{"formula": "6R-TaSe2", "sg": "R3m", "case": "Cl substituting for Se (site 2 of 4), 1 in 16", "xc": "HSE06+D3(BJ)", "ΔE_sub [eV]": -0.71}
{"formula": "CuInSiO4", "sg": "Imma", "case": "Bi substituting for Si, 1 in 6", "xc": "optB86b-vdW", "net magnetic moment of the simulation cell (spin only) [μ_B]": 0.998, "maximum atom-resolved spin moment [μ_B]": 0.345}